{"formula": "rhodium metal", "sg": "Fm3̄m", "case": "randomly distributed substitutional Cu on Rh sites, N_defects/N_sites = 5.8/100", "xc": "DFT (PBEsol)", "RMS atomic displacement from lattice sites [angstrom]": 0.01, "maximum principal strain across cells, referenced to the volume-matched perfect crystal, with an uncertainty of up to 2 percentage points [%]": 0.1}
{"formula": "amino-functionalized (001) facet of monoclinic-phase HfO₂, carrying 3.8 NH₂ bridges and 3.8 OH bridges per nm²", "case": "C atom (in C8H25N4Sn; bonded to 3 H and N; 1.8 Å above the adsorbate-free surface's top heavy atom; one of 2 alike) of reacted Sn(NMe2)4 (turned into C8H25N4Sn (with H from the slab, on Hf and N)), adsorption density 0.95 nm⁻²", "xc": "r²SCAN on r²SCAN+rVV10 geometries", "remark": "the surface is metastable, as it has a lower form; other products may be lower", "ground-state Bader charge of C [e]": 0.32, "Bader charge on C in the core-hole state, including the charge of the hole [e]": -0.83, "screening electrons gained by the adsorbate with the core hole (Bader count, which overstates charge transfer)": 0.13, "spread of the C 1s initial-state shifts across like atoms (highest minus lowest) [eV]": 0.05}
{"formula": "INT2 on the aqueous-phase pathway for Si–N bond breaking by HF in the SiF₃-N(SiH₃)₂ cluster model of silicon nitride", "case": "4 further explicit waters, etchant at 1 mol/L, associative path; at this point: adduct", "xc": "ωB97M-V/SMD//B3LYP-D4", "Wiberg bond index of the Si–N bond to the leaving group": 0.46, "charge of the central Si in Knizia's intrinsic atomic orbital scheme [e]": 2.05, "IAO partial charge of the leaving nitrogen atom [e]": -1.12}
{"formula": "hydroxylated α-cristobalite SiO₂(101) (single silanols, 4.9 OH/nm²)", "case": "band of the antisymmetric Si-O stretch of O bonded to Mg and two Si (mixed with the bend of OH bonded to Si; 2 modes per cell) at the reacting site before the step Mg-O-H* + HfCl4 → Mg-O-HfCl3* + HCl (earlier: MgCp2 binds at O-H and loses Cp as CpH, then H2O replaces the grafted group's Cp with OH, releasing CpH), 1.6 nm² surface cell", "xc": "DFT (PBEsol)", "remark": "such values missed their lab check in r2SCAN+rVV10; other bonds also changed, which the equation doesn't show", "intensity-weighted ⟨ν̃_harm⟩ [cm⁻¹]": 967}
{"formula": "zinc-blende InP", "sg": "F-43m", "case": "N migration by the interstitial mechanism, path: the lowest for long-range travel, charge +1", "xc": "hybrid DFT (HSE06)", "remark": "a change of spin could lower the barrier; a rival form or path lies close; the same calculation in r2SCAN missed its lab check", "ΔVm (> 0 if the migration barrier rises under compression) [Å^3]": -2.1, "strain derivative of the migration barrier for biaxial strain in the (001) plane (tensile positive), minimum over orientations [meV/%]": -48, "maximum ∂Em/∂ε_biax over orientations, (001) plane, tensile strain positive [meV/%]": 122, "smallest signed change in migration barrier per unit tensile strain over all orientations, uniaxial stress along [110] [meV/%]": -24, "largest (most positive) strain coefficient of the migration energy among orientations, under uniaxial tension along [110] [meV/%]": 78}
{"formula": "the gas-phase reaction CuEt → Cu + Et", "xc": "CCSD(T)//PBE0-D3(BJ)", "remark": "the program warned about an electronic state", "bond dissociation enthalpy at 298 K [kJ/mol]": 230.1}
{"formula": "amorphous mixed oxide of indium, gallium and zinc in the atomic proportions 1:4:1", "case": "quenched sample no. 7, free of defects", "xc": "LAK ΔSCF on r²SCAN geometries", "remark": "such values missed their lab check; a learned potential made the glass", "Δ(ΔBE) vs. crystalline In₂O₃ (mean O 1s BE minus mean In 3d BE) [eV]": 0.28, "average O 1s − Ga 2p core-level binding energy difference minus that of crystalline β-Ga₂O₃ [eV]": -0.18, "Δ(ΔBE) vs. crystalline ZnO (mean O 1s BE minus mean Zn 2p BE) [eV]": 0.00}
{"formula": "w-aluminum nitride", "case": "lithium dopant on an aluminum site (Li_Al), charge 0, spin 1, about Cs symmetry, nucleus: N with 4 Al at 1.89 Å, 2.9 Å from the atom with the most spin, mean of 5 alike", "xc": "r²SCAN on HSE06 geometries", "¹⁴N nuclear quadrupole coupling constant [MHz]": 0.22, "Voronoi atomic spin population ρ [electrons]": 0.048}